Computed values

scalar-relativistic r2SCAN gives a pair of neutral As and Ir atoms in vacuum (lowest electronic state found, the interaction energy over the bare nuclei's repulsion) (remark: not checked against measurements; lacks spin-orbit coupling, which matters here) a screening function (1.6 Å apart) of 0.000260, a screening function (1.8 Å apart) of -7.34e-05 and a screening function (2 Å apart) of -0.000198.
scalar-relativistic r2SCAN gives a pair of neutral Co and Kr atoms in vacuum (lowest electronic state found, the interaction energy over the bare nuclei's repulsion) (remark: not checked against measurements) a screening function (0.6 Å apart) of 0.0377, a screening function (0.7 Å apart) of 0.0257 and a screening function (0.8 Å apart) of 0.0171.
scalar-relativistic r2SCAN gives a pair of neutral Rb and Zr atoms in vacuum (lowest electronic state found, the interaction energy over the bare nuclei's repulsion) (remark: not checked against measurements) a screening function (0.7 Å apart) of 0.0241, a screening function (0.8 Å apart) of 0.0174, a screening function (0.9 Å apart) of 0.0128 and a screening function (1 Å apart) of 0.00951.
scalar-relativistic r2SCAN predicts that an isolated pair of neutral Li and C atoms (lowest electronic state found, the interaction energy over the bare nuclei's repulsion) (remark: not checked against measurements) has a screening function (0.25 Å apart) of 0.329, a screening function (0.3 Å apart) of 0.267, a screening function (0.35 Å apart) of 0.216, a screening function (0.4 Å apart) of 0.175, a screening function (0.45 Å apart) of 0.143 and a screening function (0.5 Å apart) of 0.118.
scalar-relativistic r2SCAN predicts that an isolated pair of neutral Pd and Ta atoms (lowest electronic state found, the interaction energy over the bare nuclei's repulsion) (remark: not checked against measurements) has a screening function (0.9 Å apart) of 0.00713 and a screening function (1 Å apart) of 0.00475.
scalar-relativistic r2SCAN gives a pair of neutral Na and Cu atoms in vacuum (lowest electronic state found, the interaction energy over the bare nuclei's repulsion) (remark: not checked against measurements) a screening function (1 Å apart) of 0.0107, a screening function (1.1 Å apart) of 0.00713, a screening function (1.2 Å apart) of 0.00478, a screening function (1.3 Å apart) of 0.00321, a screening function (1.4 Å apart) of 0.00214 and a screening function (1.5 Å apart) of 0.00138.
scalar-relativistic r2SCAN gives an isolated pair of neutral B and Ge atoms (lowest electronic state found, the interaction energy over the bare nuclei's repulsion) (remark: not checked against measurements) a screening function (0.35 Å apart) of 0.141, a screening function (0.4 Å apart) of 0.116, a screening function (0.45 Å apart) of 0.0950, a screening function (0.5 Å apart) of 0.0769, a screening function (0.6 Å apart) of 0.0507 and a screening function (0.7 Å apart) of 0.0346.
scalar-relativistic r2SCAN predicts that a pair of neutral Zr and Ba atoms in vacuum (lowest electronic state found, the interaction energy over the bare nuclei's repulsion) (remark: not checked against measurements) has a screening function (0.8 Å apart) of 0.0158, a screening function (0.9 Å apart) of 0.0114 and a screening function (1 Å apart) of 0.00847.